Sn2Se in P63/mmc by optB88-vdW => formation energy -0.09 eV/atom
calcium zinc vanadium oxide (CaZnV$_2$O$_7$) in C2, monoclinic by r2SCAN => formation energy -2.61 eV/atom
lanthanum indium germanide (La$_3$In$_4$Ge$_2$) in C2/m, monoclinic by MACE-MPA-0 (machine-learned potential) => formation energy -0.56 eV/atom
Pu-Pb compound Pu$_3$Pb in P4mm, tetragonal by r2SCAN => formation energy -0.46 eV/atom